A surface Ti atom (bonded to 5 O, and to C of the adsorbate; 0.7 Å below the adsorbate-free surface's top heavy atom) beside intact adsorbed pyrrole on bare (101) surface of anatase TiO₂ (coverage 0.86 per nm²) was studied in r²SCAN+rVV10, where its d_min(Ti–O) equals 1.83 Å, its max. Ti-O bond distance equals 2.07 Å and its surface–adsorbate Ti–C bond length equals 2.74 Å.

Within r²SCAN+rVV10, the etch step (*O)2SiF2 + HCl(g) → (*O)SiClF2 + *OH (HCl breaking the Si-O back bond; once the site has reacted with 1 HF) on hydroxylated α-quartz SiO₂(101̄0) with 7.6 vicinal silanols nm⁻² (1.31 nm² cell) (remark: this method missed its lab check on barriers) is found to have an energy barrier from the adsorbed reactants to the transition state of 1.46 eV, a relative TS energy (separated reactants = 0) of 1.07 eV and a back-reaction barrier of 0.77 eV.